Within r²SCAN+rVV10, the reaction Ge-O + CH3OH → Ge-OCH3 + H-O of one molecule with one Ge-O bond in GeO2 glass (pristine network before the molecule arrives, at one representative 1.74 Å bond from the attacked Ge in its GeO4 unit to the leaving O, which bridges 2 Ge at 126°) (remark: a learned potential made the glass) is found to have a Bader charge of the attacked Ge of 2.50 e and a Bader charge of the leaving O of -1.25 e.
Within r²SCAN+rVV10, the reaction Ge-Se + H2O → Ge-OH + H-Se of one molecule with one Ge-Se bond in GeSe2 glass (precursor state, intact molecule beside a representative 2.4 Å bond in a 101° Ge–Se–Ge bridge, target Ge bound to 4 Se, departing Se to 2 Ge) (remark: a learned potential made the glass) is found to have a Bader charge of the attacked Ge of 0.99 e, a Bader charge of the leaving Se of -0.55 e, a Bader charge of the molecule's O of -1.23 e and a Bader charge of the transferred H of 0.59 e.
Within r²SCAN+rVV10, the reaction Ge-S + H2S → Ge-SH + H-S of one molecule with one Ge-S bond in amorphous GeS2 (at one 2.14 Å bond picked for a low transition state, with the attacked Ge bonded to 3 S, and the leaving S to 2 Ge at an angle of 100° to the bond, before the molecule comes) (remark: a learned potential made the glass) is found to have a Bader charge of the attacked Ge of 1.31 e and a Bader charge of the leaving S of -0.66 e.
The reaction Ge-Se + HF → Ge-F + H-Se of one molecule with one Ge-Se bond in GeSe glass (at one 2.4 Å bond picked as typical, with the attacked Ge bonded to 2 Se and 2 Ge, and the leaving Se to 2 Ge at an angle of 96° to the bond, at the transition state) was studied in r²SCAN+rVV10 (remark: a learned potential made the glass; the attacked bond doesn't fully break), where its Bader charge of the attacked Ge equals 0.67 e, its Bader charge of the leaving Se equals -0.39 e, its Bader charge of the molecule's F equals -0.75 e and its Bader charge of the transferred H equals 0.32 e.